Simulation summary

compound & case & theory & remark & result \\
\hline
bare molybdenum(110) & reaction OctSH → C8H17S* + H* (by S-H scission; OctSH = 1-octanethiol), slab cell with a surface area of 1.54 nm² & RPBE//r²SCAN+rVV10 & not checked against measurements & reaction energy (from the separated reactants to the adsorbed products) -1.89 eV \\
the reaction Rh(acac)2* → Rh(acac)* + acac* on Rh(211) & acac: acetylacetonate & RPBE//rev-vdW-DF2 & this method puts whole depositions too far uphill & reaction energy (each species adsorbed separately) -0.55 eV \\
reaction Ru(Me-amd)2* + O* → Ru(Me-amd)* + CH3NC(CH3)(O)NCH3* on Ru(10-11) & Me-amd: N,N'-dimethylacetamidinate & RPBE//rev-vdW-DF2 & this method puts whole depositions too far uphill & reaction energy (each species adsorbed separately) 1.13 eV \\
bare tungsten(110) & reaction Hf(NMe2)4 → Hf(NMe2)3* + NMe2* (Hf(NMe2)4 = tetrakis(dimethylamido)hafnium) at a full inhibitor layer of pyridine (bound by pyridine → C5H4N* + ½ H2; 4.7 per nm²), slab cell with a surface area of 1.48 nm² & rev-vdW-DF2//r²SCAN+rVV10 & not checked against measurements; the inhibitors move aside, over an unknown barrier & reaction energy (from the separated reactants to the adsorbed products) 1.67 eV \\
amorphous SiO2 film surface with an areal OH density of 4.1/nm² & reaction O-H* + Ru(EtCp)2 → O-Ru(EtCp)* + EtCpH (Ru(EtCp)2 = bis(ethylcyclopentadienyl)ruthenium) at a full inhibitor layer of methanesulfonic acid (bound by MeSO3H + OH* → CH3SO3* + H2O; 3.4 per nm²), slab cell with a surface area of 1.45 nm² & rev-vdW-DF2//r²SCAN+rVV10 & not checked against measurements; one patch of a glass that a learned potential made; the slab has a lower form & reaction energy (from the separated reactants to the separated products) 1.77 eV \\
CH2NH2* dissociation to CH2NH* + H* on the (110) face of the γ phase of TiAl, Al-terminated & - & optB88-vdW//rev-vdW-DF2 & not checked against measurements & reaction energy (each species adsorbed separately) -0.36 eV \\
surface reaction IrF6(ads) + Zn(ads) → IrF5(ads) + ZnF(ads) on Ir(111) & - & r²SCAN+rVV10//rev-vdW-DF2 & this method puts whole depositions too far uphill & reaction energy (each species adsorbed separately) -1.61 eV \\
cyclo[CH2CH2CH2CH2CH]* → cyclo[CH2CH2CH2CHCH]* + H* on Si/Ti-terminated Ti5Si3(0001) & - & optB88-vdW//rev-vdW-DF2 & not checked against measurements; the program warned about an electronic state & reaction energy (each species adsorbed separately) -0.69 eV \\
bond scission of adsorbed CHCHCHCO that gives CHCHCHC* and O* on copper (111) & - & r²SCAN+rVV10//rev-vdW-DF2 & not checked against measurements & reaction energy (each species adsorbed separately) 0.52 eV \\
the reaction Ti(CH3)Cl* → Ti(CH3)* + Cl* on N/Ti-terminated TiN(100) & - & rev-vdW-DF2 & this method puts whole depositions too far uphill & reaction energy (each species adsorbed separately) 1.56 eV \\
reaction Ni(tmeda)Cl2* → Ni(tmeda)Cl* + Cl* on Ni-terminated δ-Ni2Si(100) (axes b < a < c) & tmeda: tetramethylethylenediamine & optB88-vdW//rev-vdW-DF2 & this method puts whole depositions too far uphill & reaction energy (each species adsorbed separately) -1.18 eV \\
the reaction SiCl3CH2CHCH2* → CH2CHCH2* + SiCl3* on Si-terminated MnP-type RhSi(011) (axes b < a < c) & - & optB88-vdW//rev-vdW-DF2 & not checked against measurements & reaction energy (each species adsorbed separately) -0.68 eV \\